Calculations on aqueous-phase H2O2 oxidation of the Ge-H bond in the Ge(GeH3)(OH)2-H cluster model of Ge (explicit solvation by 3 extra waters, 1 molar etchant, oxidation in more than one elementary step) with ωB97M-V/C-PCM//B3LYP-D4 (remark: this method missed its lab check; ωB97M-V's barriers for Ge and SiGe are far above those from measured etch rates) yield a maximum Gibbs energy rise from the reactants or any minimum to a later transition state at 25 °C of 142.1 kJ mol⁻¹ and a common logarithm of the transition-state theory (TST) rate per bond per second in 1 molar etchant at 25 °C of -12.1.
Calculations on the hydrogen interstitial (H_i) in the vicinity of the monolayer WS2/a-HfO2 interface (ML WS2, d = 0.4 Å from interface 1, coordinated by 1 O for q = +1 and by 1 Hf for q = -1) with HISS (remark: one site in one model; its depth differs with its charge; the same calculation in HSE06 missed its lab check) yield an effective correlation energy U for defect charge q = 0 of -3.45 eV.
Calculations on MoO(HCl)(NH2)Cl3* → MoO(NH2)Cl3* + HCl* on the Mo/N-terminated β-Mo2N(001) surface with RPBE//rev-vdW-DF2 (remark: this method puts whole depositions too far uphill) yield a ΔE_rxn (species adsorbed separately) of -2.63 eV.
Calculations on acetic acid (HAc) on a bare (110)-oriented GaP substrate (intact molecule, surface coverage 0.80 nm^-2) with r2SCAN+rVV10 (remark: this method missed its lab check) yield an energy of adsorption, negative when adsorption is favorable of -1.20 eV.
With HISS + transition-state theory with a kT/h prefactor, we obtain for an O dangling bond (single Si back-bond) near SiO2 on Si(001), model no. 3 (5.3 Å into the amorphous SiO2 from interface 1, total charge 0, reaction: O-H + H′2 → O-H′ + HH′) (remark: one path at one site in one model; the products have a lower arrangement; the same calculation in HSE06 missed its lab check) a log10 of the ZPE-corrected reverse rate constant in s⁻¹ at 125 °C of -25.9 and a log10 of the ZPE-corrected reverse rate constant in s⁻¹ at 400 °C of -9.8.
With HSE06-D3(BJ)//r2SCAN+rVV10, we obtain for the reaction O-WF5* + AlMe3 → O-WMeF4* + AlMe2F (ligand swap with a co-reactant; following O-H* + WF6 → O-WF5* + HF; the grafted W is bonded to one O of the surface) on α-cristobalite SiO2(101) with 4.9 single silanols per nm² (1.63 nm² cell) (remark: not checked against measurements; a higher saddle may lie on the way; a lower path may exist) an activation energy with respect to the adsorbed reactant of 0.97 eV, a ΔE‡ measured from the infinitely separated reactants of -0.11 eV and a reverse activation barrier measured from the adsorbed final state of 0.48 eV.
Calculations on a surface O atom (bonded to Ga, and to Si of the adsorbate; 0.4 Å below the adsorbate-free surface's top heavy atom; one of 2 alike) beside the adsorbed product of the step O-H* + O-SiCl3* → (O)2SiCl2* + HCl (earlier: SiCl4 binds at O-H and loses Cl as HCl) on amorphous InGaZnO4 with a surface OH density of 6.9 nm⁻² (surface coverage 0.86 nm⁻²) with r2SCAN+rVV10 (remark: one small patch, and a learned potential made the glass; the surface is metastable, as it has a lower form; the product may have lower forms) yield a d(O–Ga) of 1.83 Å and a distance from surface O to the bonded Si atom of the adsorbate of 1.60 Å.
With r2SCAN with half a core hole, we obtain for an O atom (neighbours In at 2.13 Å (which has 5 O), In at 2.17 Å (5 O), Zn at 2.20 Å (5 O), In at 2.22 Å (5 O)) in amorphous In-Ga-Zn-O (In:Ga:Zn = 3:1:2) (pristine structure from quench run 7, 1 eV line broadening, absolute energy scale set by the measured peak of ZnO) (remark: such values missed their lab check; a learned potential made the glass) an O K-edge absorption threshold (taken at a cross-section of 0.25 Mb) of 530.52 eV, an O K-edge XAS centroid (528–548 eV) of 538.36 eV, an energy of the 1st of 3 peaks in the oxygen K-edge X-ray absorption spectrum of 532.3 eV, a hν at the 2nd of 3 O K-edge absorption maxima of 537.3 eV and an O K-edge XAS peak energy E_peak (3rd of 3) of 540.3 eV.